Task: estimate the r2SCAN-D4//ωB97X-D3(BJ) result for gaseous WCl2(NH2) (name: amidodichlorotungsten) (remark: not checked against measurements; a ground state's spin is unsure).
Answer: adiabatic ionization energy 7.51 eV, adiabatic electron affinity 0.91 eV and anion vertical detachment energy 0.94 eV